Computed values

Crystal	Case	Method	Remark	Result
polar orthorhombic (Pca21) Hf0.5Zr0.5O2	(001) film at -1% biaxial strain, one quasi-random Hf16Zr16O64 cell, lowest unconstrained path found for polarization reversal in 32 formula units	HSE06 on r2SCAN+rVV10 geometries	-	calculated band gap (at the transition state) 5.82 eV
Sc-doped tetragonal (P42/nmc) Hf0.5Zr0.5O2 with Sc on 6.25% of cation sites and compensating vacancies on 1.56% of O sites	epitaxially strained to the (111) plane of the polar phase at -1% biaxial strain, in its own lowest-energy orientation, single Hf15Zr15Sc2O63 SQS	HSE06 on r2SCAN+rVV10 geometries	not checked against measurements	calculated band gap (counting any defect levels) 5.65 eV
180° domain wall of (010) orientation in HfO2 in its polar orthorhombic Pca2_1 structure	with the tetragonal pattern reversed and the polar layers in register, which is locally Pbca, strained across the polar axis by -3% along a and 0% along b	HSE06 on r2SCAN+rVV10 geometries	not checked against measurements	calculated band gap (of a single domain, on the supercell's k-mesh) 6.07 eV; calculated band gap (with the walls, on the supercell's k-mesh) 5.99 eV; valence band edge relative to a single domain's -0.02 eV; conduction band edge relative to a single domain's -0.10 eV
polar orthorhombic (Pca21) HfO2 with Ca on 3.12% of the cation sites and compensating vacancies on 1.56% of the O sites	(111) film at -1% biaxial strain, one quasi-random Hf31CaO63 cell	HSE06 on r2SCAN+rVV10 geometries	not checked against measurements	calculated band gap (counting any defect levels) 5.23 eV
monoclinic (P21/c) HfO2 with Sc on 6.25% of the cation sites, compensating vacancies on 1.56% of the O sites and uncompensated vacancies on 3.12% of the O sites	stress-free, one quasi-random Hf30Sc2O61 cell	HSE06	not checked against measurements	calculated band gap (counting any defect levels) 1.64 eV
oxygen-deficient Mg-doped rutile TiO2 (1 Ti-site Mg and 1 O vacancy in 8 f.u.)	film orientation: (110), biaxial strain: -2%, space group: Cm, configuration: lowest in energy found	PBEsol	not checked against measurements; for one orientation of the dopants	calculated band gap 2.29 eV
Gd-doped anatase TiO2 with 2 Gd substituting for Ti and 1 oxygen vacancy per 8 formula units	lowest in energy of the arrangements tried, cell shape and volume relaxed, space group P1	DD-PBE0 on r2SCAN+rVV10 geometries	not checked against measurements; the anatase cell is probably only metastable; the anatase cell is partly reconstructed; 4f levels left out	calculated band gap 4.63 eV
Ti-alloyed polar Pca2₁ HfO2 with Ti on 9.38% of cation sites	no applied stress, Hf29Ti3O64 quasirandom supercell (one configuration), homogeneous reversal via polar-spacer layer interchange	HSE06 on r2SCAN+rVV10 geometries	-	calculated band gap (at the transition state) 5.14 eV
monoclinic (P21/c) ZrO2 with Si on 18.8% of the cation sites	stress-free, one quasi-random Zr26Si6O64 cell	HSE06 on r2SCAN+rVV10 geometries	not checked against measurements; the monoclinic phase is strongly distorted; a more distorted form of the stress-free monoclinic phase is lower	calculated band gap (counting any defect levels) 4.92 eV
Zn and Ti co-doped wurtzite AlN (8.33% and 8.33% of cation sites, respectively)	(0001) epitaxial film, 0% biaxial strain, alloy modeled by one Al40Zn4Ti4N48 SQS	r2SCAN+rVV10	the same calculation in HSE06 missed its lab check	calculated band gap (counting any defect levels) 2.02 eV
perovskite-phase SrTiO3 with Al occupying 1 of the Ti sites and F occupying 1 of the O sites in 8 formula units	lowest in energy of the arrangements tried, cell shape and volume relaxed, space group P1	DD-PBE0 on r2SCAN+rVV10 geometries	not checked against measurements; its symmetry isn't settled	calculated band gap 3.37 eV
layered hexagonal (held flat) GaN with Sr on 8.33% of the cation sites and Zr on 8.33% of the cation sites	stress-free, one quasi-random Ga40Sr4Zr4N48 cell	r²SCAN	the same calculation in HSE06 missed its lab check	calculated band gap (counting any defect levels) 1.46 eV